Simulation summary

rev-vdW-DF2//r2SCAN+rVV10 gives the etch step (*O)3TiF + H2O(g) → (*O)2TiF(OH)···*OH (H2O adding across the Ti-O back bond; Ti in place of the reacting Si atom) on α-cristobalite SiO2(101) surface with 4.9 single silanols/nm² (1.63 nm² cell) (remark: not checked against measurements) an adsorption energy E_ads before reaction (negative = exothermic) of -0.59 eV, an E(product) − E(separated reactants) of -0.06 eV and a ΔE_r for the best of the sites examined (separated reactants to product) of -0.40 eV.
RPBE//r2SCAN+rVV10 predicts that the reaction BCl3(g) → BCl2* + Cl* (dissociative adsorption) at two bonded surface atoms (bare Si and bare Si) on Si(110) surface with all other surface sites capped by H (1.25 nm² cell) (remark: not checked against measurements) has an E_ads before reaction (negative = bound) of 0.21 eV and an energy of the product relative to the separated reactants of -1.27 eV.